crystal & symmetry & method & plasma frequency [eV] & root-mean-square Fermi velocity [×10⁵ m/s] & resistivity–mean free path product (ρλ) [×10⁻¹⁶ Ω m²] & lowest free-carrier plasma energy [eV] & maximum Drude plasma frequency [eV] & ρλ product along the best axis [×10⁻¹⁶ Ω m²] \\
\hline
V$_4$N$_3$ & I4/mmm & DFT (r2SCAN) & 3.27 & 2.65 & 13.2 & 2.66 & 3.54 & 11.7 \\